First-principles data

r2SCAN+D3(BJ) gives monoclinic Bi₄Se₇S in Cm (ε = -2.4% along [010], all other strain components zero) a mean distance to the nearest neighbour of 2.589 Å, a shortest distance from Se to its first shell of neighbours of 2.346 Å and a longest distance from Se to its first shell of neighbours of 2.933 Å.
PBEsol predicts that Pd6SiSb in P4/mmm (on the lattice of Ni6SiSb) has a mean distance to the nearest neighbour of 2.485 Å and a mean distance from the Pd site to its 12 nearest neighbours of 2.528 Å.
r2SCAN predicts that CaRu2S5O in Cm (+2% uniaxial strain along [100], other dimensions held) has a mean distance to the nearest neighbour of 2.152 Å, a shortest distance from Ca to its first shell of neighbours of 2.242 Å and a longest distance from Ca to its first shell of neighbours of 2.242 Å.
PBEsol gives rhombohedral In₂Ga₂Al₃As₇ in R3m (at the lattice parameters of In₂Ga₂Al₃P₇) a mean distance to the nearest neighbour of 2.387 Å and a mean distance from the As site to its 4 nearest neighbours of 2.418 Å.
r2SCAN predicts that tetragonal Hf₂Mn in I4/mmm (at the lattice parameters of Ta₂Mn) has a mean distance to the nearest neighbour of 2.621 Å and a mean distance from the Hf site to its 14 nearest neighbours of 2.924 Å.
rVV10 gives BiCrCl6 in C2 (spins 120° spiral) a mean distance to the nearest neighbour of 2.427 Å.
PBEsol predicts that La4Rh2Cu3Au in Cm (+2% biaxial strain in the (001) plane, other dimensions held) has a mean distance to the nearest neighbour of 2.726 Å, a shortest distance from La to its first shell of neighbours of 2.880 Å and a longest distance from La to its first shell of neighbours of 3.402 Å.
HSE06 predicts that rhombohedral Sn₄S₆SeTe in R3m (strained +3.6% in shear between [112̄0] and [0001]) has a mean distance to the nearest neighbour of 2.598 Å, a shortest distance from Sn to its first shell of neighbours of 2.554 Å and a longest distance from Sn to its first shell of neighbours of 2.881 Å.
r2SCAN gives alpha-Fe₂O₃ (strained +3.38% in shear between [112̄0] and [0001]) a mean distance to the nearest neighbour of 1.960 Å, a shortest distance from Fe to its first shell of neighbours of 1.955 Å and a longest distance from Fe to its first shell of neighbours of 2.168 Å.
r2SCAN predicts that 4H-Ge in P6₃/mmc (strained +1.5% in shear between [0001] and [112̄0]) has a mean distance to the nearest neighbour of 2.449 Å, a shortest distance from Ge to its first shell of neighbours of 2.449 Å and a longest distance from Ge to its first shell of neighbours of 2.474 Å.
r2SCAN+D3(BJ) predicts that monoclinic V₂S₅ in P2₁/m (ε = +1% along [010], all other strain components zero) has a mean distance to the nearest neighbour of 2.156 Å, a shortest distance from V to its first shell of neighbours of 2.027 Å and a longest distance from V to its first shell of neighbours of 2.616 Å.
PBEsol predicts that orthorhombic MnFe₂Al₃ in Cmmm (at the lattice parameters of MnFe₂Ga₃) has a mean distance to the nearest neighbour of 2.585 Å and a mean distance from the Al site to its 12 nearest neighbours of 2.611 Å.
PBEsol predicts that cubic HfRhCoGa in F4̄3m (strained +1.2% in shear between [110] and [001]) has a mean distance to the nearest neighbour of 2.634 Å, a shortest distance from Hf to its first shell of neighbours of 2.641 Å and a longest distance from Hf to its first shell of neighbours of 2.664 Å.
r2SCAN predicts that AgInSe2 in R-3m (+1.2% shear strain between [0001] and [11-20]) has a mean distance to the nearest neighbour of 2.775 Å, a shortest distance from In to its first shell of neighbours of 2.764 Å and a longest distance from In to its first shell of neighbours of 2.821 Å.
HSE06+D3 predicts that triclinic C₆Al₂Cl₁₀N₂S₄ in P1̄ (ε = +2% along [001], all other strain components zero) has a mean distance to the nearest neighbour of 1.758 Å, a shortest distance from S to its first shell of neighbours of 1.545 Å and a longest distance from S to its first shell of neighbours of 1.705 Å.
r2SCAN+D3(BJ) predicts that HfTe5 in Cmcm (-4.5% uniaxial strain along [100], other dimensions held) has a mean distance to the nearest neighbour of 2.866 Å and a shortest distance from Hf to its first shell of neighbours of 2.907 Å.